Calculated properties

zinc-blende ZnS(110), with one H2S for each top Zn, a third of them split into SH and H, gain peak (mostly the symmetric C-H stretch of CH3 bonded to Si) in the infrared difference spectrum (after less before, reacting groups only, field normal to the surface, 20 cm-1 line width) of the step S-H* + SiMe3(NMe2) → S-SiMe3* + HNMe2, 1.2 nm² cell
functional: r2SCAN+rVV10
remark: not checked against measurements; the product may have lower forms
increase in I<sub>IR</sub> per cell, reported as one line of the same peak amplitude: 8.9 km/mol

bare Si(001)-2×1, gain peak (mostly the O-H stretch of OH bonded to Ge) in the infrared difference spectrum (after less before, reacting groups only, field normal to the surface, 20 cm-1 line width) of the step H2O(g) → OH* + H* (at neighbouring atoms of two dimers in one row (bare Ge and bare Ge)), 2.4 nm² cell
functional: r2SCAN+rVV10
remark: not checked against measurements; the product may have lower forms
increase in I<sub>IR</sub> per cell, reported as one line of the same peak amplitude: 3.1 km/mol

AlN(10-10) with OH and H coadsorbed one per site on all first-layer Al and N atoms respectively, gain peak (mostly the rock of CH3 bonded to N; the lower in wavenumber of 2 such) in the infrared difference spectrum (after less before, reacting groups only, field normal to the surface, 20 cm-1 line width) of the step O-H* + Hf(NMe2)4 → O-Hf(NMe2)3* + HNMe2, 0.9 nm² cell
functional: r2SCAN+rVV10
remark: not checked against measurements; noisy force constants; the product may have lower forms
increase in I<sub>IR</sub> per cell, reported as one line of the same peak amplitude: 2.0 km/mol

a-InGaZnO<sub>4</sub> terminated by OH at an areal density of 6.9 nm⁻², gain peak (mostly the O-H stretch of OH bonded to Ga) in the infrared difference spectrum (after less before, reacting groups only, field normal to the surface, 20 cm-1 line width) of the step O-ZrCl3* + H2O → O-ZrCl2(OH)* + HCl (earlier: ZrCl4 binds at O-H and loses Cl as HCl), 1.2 nm² cell
functional: r2SCAN+rVV10
remark: not checked against measurements; one small patch, and a learned potential made the glass; other bonds also changed, which the equation doesn't show; the product may have lower forms
increase in I<sub>IR</sub> per cell, reported as one line of the same peak amplitude: 10 km/mol

OH-terminated α-cristobalite SiO<sub>2</sub>(101) with 4.9 single Si-OH groups per nm², gain peak (mostly the antisymmetric C-H stretch of CH3 bonded to Hf) in the infrared difference spectrum (after less before, reacting groups only, field normal to the surface, 20 cm-1 line width) of the step O-H* + HfCp2Me2 → O-Hf(C5H5)2Me* + CH4, 1.6 nm² cell
functional: r2SCAN+rVV10
remark: not checked against measurements; the product may have lower forms
increase in I<sub>IR</sub> per cell, reported as one line of the same peak amplitude: 11 km/mol

β-Si<sub>3</sub>N<sub>4</sub>(0001) with NH<sub>2</sub> and NH coverages of 6.0 and 6.0 nm⁻², gain peak (mostly the antisymmetric C-H stretch of CH3 bonded to O) in the infrared difference spectrum (after less before, reacting groups only, field normal to the surface, 20 cm-1 line width) of the step N-H* + SiPh(OMe)3 → N-SiPh(OMe)2* + MeOH, 1.5 nm² cell
functional: r2SCAN+rVV10
remark: not checked against measurements; the product may have lower forms
increase in I<sub>IR</sub> per cell, reported as one line of the same peak amplitude: 14 km/mol

hydroxylated monoclinic HfO2(-111), with 2.3 terminal OH and 2.3 bridging OH per nm², gain peak (mostly the symmetric C-H stretch of CH2 bonded to two C) in the infrared difference spectrum (after less before, reacting groups only, field normal to the surface, 20 cm-1 line width) of the step O-H* + Si(nPr)Cl3 → O-Si(nPr)Cl2* + HCl, 1.3 nm² cell
functional: r2SCAN+rVV10
remark: not checked against measurements; the product may have lower forms
increase in I<sub>IR</sub> per cell, reported as one line of the same peak amplitude: 37 km/mol

hydroxylated α-Al2O3(0001), with 15.3 bridging OH per nm², gain peak (mostly the symmetric C-H stretch of CH3 bonded to Al) in the infrared difference spectrum (after less before, reacting groups only, field normal to the surface, 20 cm-1 line width) of the step O-SiMe3* + Al2Me6 → O-Al2Me5* + SiMe4 (earlier: SiMe3(NMe2) binds at O-H and loses NMe2 as HNMe2), 1.4 nm² cell
functional: r2SCAN+rVV10
remark: not checked against measurements; the product may have lower forms
increase in I<sub>IR</sub> per cell, reported as one line of the same peak amplitude: 11 km/mol